the double perovskite Y2CoMnO6(010) surface (film thickness 11.1 Å) was studied in r²SCAN, where its electron affinity equals 4.5 eV.
Sb substituting for Se in a sheet of Ga4TeSeS2 (1 in 4) was studied in HSEsol (remark: doubtful), where its electron affinity equals 5.2 eV.
Within LDA, the (100) surface of Pb4GeSe5 (I4) (9.5 Å film) is found to have an electron affinity of 3.9 eV.
A sheet of monoclinic RhTeBr (P21/m, No. 11) (2L) was studied in r²SCAN+rVV10, where its electron affinity equals 5.4 eV.
the monoclinic Ca2BiF(001) surface (P21/c, No. 14) (film thickness 13.8 Å) was studied in HSE06, where its electron affinity equals 2.1 eV.
In the lab, AgCl (Fm-3m) shows an electron affinity of 3 eV. Within PBEsol, the tetragonal AgCl(110) surface (P42/mnm, No. 136) (film thickness 7.5 Å) (remark: doubtful: the cells may differ in a second way, such as a distortion that only some of them made, so their differences needn't come from the stated change) is found to have an electron affinity of 4.3 eV.
As measured, Sb2Se3 (Pnma) has an electron affinity of 4.15 eV. Within rVV10, a sheet of monoclinic Sb2Se3 (P21/c, No. 14) (1 ML) is found to have an electron affinity of 4.0 eV.
the orthorhombic V2TiMoO8(001) surface (Immm, No. 71) (film thickness 9.8 Å) was studied in HSE06 (remark: doubtful), where its electron affinity equals 5.2 eV.